Within transition-state theory on HSE06-D3(BJ)//r2SCAN+rVV10, the reaction H* + H* → H2(g) (recombinative desorption) at the two atoms of one dimer (Ge-H and Ge-H) on otherwise clean Ge(001)-2×1 under +1.5% in-plane strain (lateral cell area of 2.64 nm²) (remark: r2SCAN+rVV10 missed its lab check on barriers) is found to have a log10 k (k in s⁻¹) at 300 °C of -3.1, a log10 k (k in s⁻¹) at 400 °C of -0.5 and a log10 k (k in s⁻¹) at 500 °C of 1.3. the surface reaction H2O(ads) + Br(ads) → HBr(ads) + OH(ads) on Mo(321) was studied in r2SCAN+rVV10//rev-vdW-DF2 (remark: the same calculation in rev-vdW-DF2 missed its lab check), where its energy barrier measured from the isolated adsorbed reactants equals 1.20 eV. the gas-phase dissociative electron attachment e⁻ + RhOCl → RhCl + O⁻ was studied in ωB97M-V//ωB97X-D3(BJ) (remark: not checked against measurements; unsure, as CCSD(T) disagrees), where its reaction threshold energy from thermochemistry at 0 K equals 2.06 eV. Within rev-vdW-DF2, Cu(acac)2 adsorbed on Al-terminated θ-CuAl2(001) precovered with 21.9 Cu per nm² (1.83 nm² cell, acac: acetylacetonate) (remark: this method missed its lab check on clean surfaces; the surface itself rearranges; the layer rearranges into a lower form than its reference; an adsorbed state may be short-lived; it may split as it lands; a bond is so stretched that an adsorbate may be little more than its pieces; the layer is metastable) is found to have an adsorption energy relative to that on the clean surface (positive = destabilized) of 0.96 eV.